Computed values

r²SCAN + T-matrix and Boltzmann transport predicts that magnesium incorporated on the hafnium sublattice in monoclinic HfO₂ (P2₁/c) (charge +1, 1 unpaired electron, no free-carrier scattering, 1e20 defects/cm³, averaged over directions) (remark: this method missed its lab check on dopants that give free carriers; the defect's scattering is probably a little low; leaves out scattering by the defect's spin or reorientation; the host's anharmonic force constants fit less well than usual; rough, as a distortion around the defect is nearly unstable) has a lattice thermal conductivity at 200 K of 11.6 W/(m K), a lattice thermal conductivity at 400 K of 6.97 W/(m K) and a lattice thermal conductivity at 600 K of 5.14 W/(m K).
r²SCAN + T-matrix and Boltzmann transport gives substitutional molybdenum in Si (charge -1, 1 unpaired electron, no free-carrier scattering, 1e20 defects/cm³) (remark: this method missed its lab check on dopants that give free carriers; leaves out scattering by the defect's spin or reorientation; sensitive to a small gap between the defect's levels) a lattice thermal conductivity at 200 K of 103 W/(m K), a lattice thermal conductivity at 400 K of 57.7 W/(m K) and a lattice thermal conductivity at 600 K of 41.2 W/(m K).
r²SCAN + T-matrix and Boltzmann transport gives Mn on Si's site in 3C-SiC (F-43m) (neutral, 3 unpaired electrons, 1e20 defects/cm³) (remark: this method missed its lab check; leaves out scattering by the defect's spin or reorientation; rough, as its electronic state depends on the k-points; rough, as an atom is too loosely held to be harmonic; sensitive to a small gap between the defect's levels) a lattice thermal conductivity at 200 K of 76.1 W/(m K), a lattice thermal conductivity at 400 K of 73.3 W/(m K) and a lattice thermal conductivity at 600 K of 60.8 W/(m K).
HSE06 (partly with r²SCAN force constants) + T-matrix and Boltzmann transport predicts that carbon incorporated on the aluminum sublattice in corundum (Al₂O₃) (charge -1, no free-carrier scattering, 1e20 defects/cm³, averaged over directions) (remark: the same calculation in r2SCAN missed its lab check on dopants that give free carriers; the defect's scattering is probably a little low) has a lattice thermal conductivity at 200 K of 47.0 W/(m K), a lattice thermal conductivity at 400 K of 21.0 W/(m K) and a lattice thermal conductivity at 600 K of 14.3 W/(m K).